Simulation summary

1. AgGe3Te4 in Pm: DFT-r2SCAN (remark: without scattering by electrons; metallic, and in good metals electrons carry most of the heat; the lattice part leaves out scattering by electrons, so may be too high) lattice thermal conductivity along the a axis at 300 K from the Boltzmann transport equation with r2SCAN 0.81 W/m·K, r2SCAN lattice thermal conductivity κL in the b direction at 300 K from the phonon Boltzmann equation 1.17 W/m·K, κL along c at 300 K (r2SCAN-BTE) 0.58 W/m·K, mean κ_lat at 300 K with no phonon–isotope scattering (r2SCAN phonon BTE) 0.89 W/m·K, phonon thermal conductivity κph in the direction where it is highest, from the Boltzmann equation with r2SCAN at 300 K 1.17 W/m·K
2. AsNaSr in P-62m: r²SCAN+rVV10 lattice thermal conductivity along the a axis at 300 K from the Boltzmann transport equation with r2SCAN 2.50 W/m·K, r2SCAN lattice thermal conductivity κL in the b direction at 300 K from the phonon Boltzmann equation 2.50 W/m·K, κL along c at 300 K (r2SCAN-BTE) 3.34 W/m·K, phonon MFP at 50% of cumulative κL at 300 K from the Boltzmann transport equation with r2SCAN 20.6 nm, mean κ_lat at 300 K with no phonon–isotope scattering (r2SCAN phonon BTE) 2.79 W/m·K, four-phonon scattering fraction for heat-carrying modes at 300 K from the Boltzmann transport equation with r2SCAN 9.0 %
3. Te3ThTl2 in C2/m: r²SCAN+rVV10 lattice thermal conductivity along the a axis at 300 K from the Boltzmann transport equation with r2SCAN 0.86 W/m·K, r2SCAN lattice thermal conductivity κL in the b direction at 300 K from the phonon Boltzmann equation 0.73 W/m·K, κL along c at 300 K (r2SCAN-BTE) 0.70 W/m·K, phonon MFP at 50% of cumulative κL at 300 K from the Boltzmann transport equation with r2SCAN 21.1 nm, mean κ_lat at 300 K with no phonon–isotope scattering (r2SCAN phonon BTE) 0.75 W/m·K, four-phonon scattering fraction for heat-carrying modes at 300 K from the Boltzmann transport equation with r2SCAN 16.1 %
4. HLaS in P63/mmc: DFT-r2SCAN lattice thermal conductivity along the a axis at 300 K from the Boltzmann transport equation with r2SCAN 13.04 W/m·K, r2SCAN lattice thermal conductivity κL in the b direction at 300 K from the phonon Boltzmann equation 13.04 W/m·K, κL along c at 300 K (r2SCAN-BTE) 10.01 W/m·K, phonon MFP at 50% of cumulative κL at 300 K from the Boltzmann transport equation with r2SCAN 36.8 nm, mean κ_lat at 300 K with no phonon–isotope scattering (r2SCAN phonon BTE) 12.61 W/m·K, four-phonon scattering fraction for heat-carrying modes at 300 K from the Boltzmann transport equation with r2SCAN 5.1 %